Simulation summary

Q: What does PBEsol give for a (11-20) thin film of LiCrSe2 (film thickness ~7 Å, {110}-oriented with respect to the parent cubic axes, K in place of the outermost Li)?
A: The work function is 3.14 eV.

Task: estimate the revTPSS result for a sheet of SbSe2 (space group C2/m) (2 layers).
Answer: ionization energy 5.10 eV

Task: estimate the PBEsol result for the neutral point defect V_Nb in Z phase (NbCrN) (24-atom supercell, referenced to the pure elements).
Answer: formation energy 3.21 eV

Q: What does r²SCAN+D3(BJ) give for rock-salt InAs (space group Fm-3m, No. 225)?
A: The density of states within about 0.4 eV of the Fermi level is 0.495 states/eV per atom.

Q: What does HSE06 give for the (001) facet of tetragonal HgP2 (space group P43212, No. 96) (14.7 Å slab)?
A: The ionization energy is 5.12 eV.

Q: What does PBEsol give for the neutral point defect V_Ac in rhombohedral Ac2SH4 (space group R-3m, No. 166) (49 atoms/cell) (remark: doubtful)?
A: The computed widest gap near the Fermi level is 1.073 eV and the computed gap between filled and empty levels is 0.230 eV.

Task: estimate the HSE06 result for the neutral point defect V_Ca in double perovskite Ca2OsInO6 (40-atom supercell, referenced to the pure elements) (remark: not the ground state; doubtful: it includes the strain energy of another functional's geometry).
Answer: formation energy 7.78 eV

Q: What does LDA give for Hf4GePN2 (space group P-6m2) (remark: doubtful: it includes the strain energy of another functional's geometry)?
A: The formation energy is -1.55 eV/atom.

Task: estimate the r2SCAN result for the (11-20) surface of MoAlN2 (space group P3m1) (9.0 Å film).
Answer: density of states within about 0.2 eV of the Fermi level 0.293 states/eV per atom

Task: estimate the AM05 result for the (110) facet of cubic Sr2HgGe (space group Fm-3m, No. 225) (5.5 Å slab) (remark: doubtful: the gap is so narrow that the bands may be crossed or inverted).
Answer: computed band gap 0.08 eV

Q: What does HSEsol give for the (10-10) facet of hexagonal GdCd3 (space group P63/mmc, No. 194) (11.4 Å slab)?
A: The net magnetic moment is 1.90 μB/atom.

Q: What does HSE06 give for the point defect Ge_Al (site 2 of 3) in hexagonal MoAl5 (space group P6322, No. 182) (1 out of 30)?
A: The density of states within about 0.4 eV of the Fermi level is 0.162 states/eV per atom.

Q: What does AM05 give for the neutral point defect Mo_Se (next to 2 Mo and 1 W) in a sheet of WMo2Se6 (27 atoms/cell) (remark: doubtful)?
A: The electron affinity is 3.92 eV.

Q: What does r2SCAN give for the (001) facet of orthorhombic Ti6MoCo5 (space group Immm, No. 71) (12.6 Å slab) (remark: doubtful)?
A: The computed band gap is 0.00 eV.

Task: estimate the SevenNet-l3i5 (machine-learned potential) result for the (001) surface of SrYAgSe3 (space group P21/m) (8.9 Å film).
Answer: surface energy 0.36 J/m2

Task: estimate the r²SCAN-L result for Fe substituting for Ni (next to 3 Ge and 3 Si) in Pt4Ni4Ge5Si3 (space group Cm) (1 in 8).
Answer: density of states within about 0.4 eV of the Fermi level 0.323 states/eV per atom